DFT results

Ba2Ag4Au3In (space group P-4m2, #115) by r2SCAN -> spectral extent of optical hyperbolicity 0.00 eV, mean imaginary dielectric constant ε₂ due to interband transitions at wavelengths of 800 to 2500 nm 41
SrMg3Au3 (space group P63/m) by r2SCAN -> spectral extent of optical hyperbolicity 0.00 eV, mean imaginary dielectric constant ε₂ due to interband transitions at wavelengths of 800 to 2500 nm 49